Simulation summary

With r2SCAN meta-GGA, we obtain for La<sub>Ti</sub> in tetragonal barium titanate (space group P4mm) (remark: the perfect host is probably unstable at 0 K) a Bader charge of the La atom in charge state +1 of 2.06 e.